Simulation summary

r2SCAN+U predicts that Pb2Ti4O9F2 in C2/m, No. 12 has a net spin moment of 0.0 μB/atom.
r2SCAN predicts that Ag5ScF8 in C2, No. 5 has a net spin moment of 0.0 μB/atom.
r2SCAN gives NaCu3Te2 in R-3m, No. 166 a net spin moment of 0.0 μB/atom.
r2SCAN predicts that CoNiSi in Pnma, No. 62 (remark: the magnetic order is undecided) has a net spin moment of 0.4 μB/atom.